{"compound": "Si0.5Ge0.5(100)-(2×1):H (one H per dimer atom)", "system": "etch step (*Ge)2(*SiH)GeH + F(g) → (*Ge)2(*SiH)Ge• + HF(g) (F• taking H), A_cell = 1.22 nm²", "method": "r²SCAN+rVV10", "remark": "one random arrangement of the alloy", "change in the cell's outward dipole (after the step, with any gaseous product gone, from the surface before the step) [e Å]": -0.02}
{"compound": "clean GaP(110)", "system": "reaction PH3(g) → PH2* + H* (dissociative adsorption; PH2 goes to the Ga atom and H to the P atom) at two bonded surface atoms (bare Ga and bare P), 1.25 nm² cell", "method": "r²SCAN+rVV10", "change in the cell's outward dipole (at the transition state, from the surface before the step) [e Å]": 0.20, "change in the cell's outward dipole (with the products adsorbed, from the surface before the step) [e Å]": -0.08}
{"compound": "(111)-oriented silicon in which every top surface atom carries one H atom", "system": "etch step (*Si)SiH3 + HF(g) + H2O(g) → *SiH + H2O(g) + SiH3F(g) (HF breaking the last Si-Si back bond, with H2O as the proton's relay), A_cell = 1.15 nm²", "method": "r²SCAN+rVV10", "change in the cell's outward dipole (at the transition state, from the surface before the step) [e Å]": 0.10, "Hirshfeld charge of the reacting F atom (at the transition state) [e]": -0.15, "Hirshfeld charge of the reacting O atom (at the transition state) [e]": -0.09, "change in the cell's outward dipole (after the step, with any gaseous product gone, from the surface before the step) [e Å]": 0.00}
{"compound": "α-cristobalite SiO2(101) with 4.9 single silanols per nm²", "system": "etch step (*O)3Zr(OH) + HF(g) → (*O)3ZrF + H2O(g) (HF replacing OH; Zr in place of the reacting Si atom), 1.63 nm² cell", "method": "r²SCAN+rVV10", "remark": "the saddle covers only a later part of the step", "change in the cell's outward dipole (at the transition state, from the surface before the step) [e Å]": -0.09}
{"compound": "(100) germanium with a 2×1 dimer reconstruction and every dimer atom singly H-terminated", "system": "etch step (*Ge)GeF3 + HF(g) + HF(g) → *GeH + GeF4(g) + HF(g) (HF breaking the last Ge-Ge back bond, with a second HF as the proton's relay; once the site has reacted with 2 HF), A_cell = 1.28 nm²", "method": "r²SCAN+rVV10", "remark": "other bonds change too; the saddle covers only part of the step", "change in the cell's outward dipole (at the transition state, from the surface before the step) [e Å]": -0.18}
{"compound": "β-Si3N4(0001) with 6.0 OH and 6.0 NH per nm²", "system": "etch step (*N)SiF3 + HF(g) + HF(g) → *NH + HF(g) + SiF4(g) (HF breaking the last Si-N back bond, with a second HF as the proton's relay; once the site has reacted with 2 HF), 1.50 nm² cell", "method": "r²SCAN+rVV10", "remark": "the product has a lower form; the surface is metastable, as it has a lower form", "change in the cell's outward dipole (after the step, with any gaseous product gone, from the surface before the step) [e Å]": 0.25}
{"compound": "amorphous Si2N2O terminated with 1.7 NH2, 3.4 OH and 3.4 NH groups per nm²", "system": "etch step (*NH)2(*O)Si(OH) + HF(g) → (*NH)(*O)SiF(OH) + *NH2 (HF breaking the Si-N back bond), attack on the 1.73 Å bond of the Si with pre-reaction bonds to O (1.62, 1.66 Å) and N (1.70, 1.73 Å), in a cell of 1.18 nm²", "method": "r²SCAN+rVV10", "remark": "its edge-sharing tetrahedra may be unusually reactive; one patch of a glass that a learned potential made; one site of one small amorphous model; the surface is metastable, as it has a lower form", "change in the cell's outward dipole (with the products adsorbed, from the surface before the step) [e Å]": 0.24}
{"compound": "fluorinated monoclinic ZrO2(-111), with 18.0 F per nm²", "system": "etch step *ZrF5 + HF(g) → *ZrF5-F + H (on 1 O) (HF splitting its H-F bond), A_cell = 1.33 nm²", "method": "r²SCAN+rVV10", "remark": "a surface atom is also pulled from its site; the surface is metastable, as it has a lower form", "change in the cell's outward dipole (with the products adsorbed, from the surface before the step) [e Å]": -0.15}
{"compound": "H-covered Si(001)-2×1, strained by −3.0% in its plane", "system": "neutral Sb atom on Si's site, 2.22 nm² cell", "method": "r²SCAN+rVV10", "remark": "a state is metallic, and so sensitive to the k-mesh", "change in the cell's outward dipole (with Sb in the top atomic layer, from the slab with Sb in the ninth atomic layer) [e Å]": 0.72, "change in the cell's outward dipole (with Sb in the second atomic layer, from the slab with Sb in the ninth atomic layer) [e Å]": 0.52, "change in the cell's outward dipole (with Sb in the third atomic layer (between the dimer rows), from the slab with Sb in the ninth atomic layer) [e Å]": 0.46, "change in the cell's outward dipole (with Sb in the third atomic layer (under a dimer row), from the slab with Sb in the ninth atomic layer) [e Å]": 0.46, "change in the cell's outward dipole (with Sb in the fourth atomic layer (between the dimer rows), from the slab with Sb in the ninth atomic layer) [e Å]": 0.43, "change in the cell's outward dipole (with Sb in the fourth atomic layer (under a dimer row), from the slab with Sb in the ninth atomic layer) [e Å]": 0.43}
{"compound": "InP (001) 2x2 with H surface termination", "system": "reaction InCl(g) → InCl* (adsorption of a growth species), one H on each dimer, 1.39 nm² cell", "method": "r²SCAN+rVV10", "change in the cell's outward dipole (with the molecule adsorbed, from the slab before adsorption) [e Å]": 0.12}
{"compound": "clean (100) facet of MgO", "system": "etch step CHF3(g) → CHF2 (on 1 Mg and 1 O) + F (on 1 Mg) (CHF3 breaking its C-F bond), A_cell = 1.41 nm²", "method": "r²SCAN+rVV10", "change in the cell's outward dipole (with the products adsorbed, from the surface before the step) [e Å]": -0.78}